## Mn_6 on clean Si(100)-p(2×2) with buckled dimers, non-reacted adsorption configuration
PBEsol results
remark: the same calculation in r2SCAN+rVV10 missed its lab check; an atom lies within the surface; the program warned about an electronic state; the flat form isn't level
energy of the heaped or upright form relative to the flat-lying form: 1.00 eV

## cluster of 6 Zn atoms on the clean Ta termination of θ-TaN(0001), non-reacted adsorption configuration
RPBE results
remark: the same calculation in r2SCAN+rVV10 missed its lab check; a larger cell may hold a lower, longer shape
energy of the heaped or upright form relative to the flat-lying form: 0.33 eV

## 2-atom magnesium nucleus on α-cristobalite SiO2(101) bearing 4.9 single (non-geminal) silanols per nm², non-reacted adsorption configuration
HSE06+D3(BJ)//r2SCAN+rVV10 results
remark: the same calculation in r2SCAN+rVV10 missed its lab check; may include a change of the surface itself
energy of the heaped or upright form relative to the flat-lying form: 0.24 eV

## Sn_3 on clean RuO2(110), non-reacted adsorption configuration
RPBE results
remark: the same calculation in r2SCAN+rVV10 missed its lab check; the slab's magnetism may be an artefact
energy of the heaped or upright form relative to the flat-lying form: 1.33 eV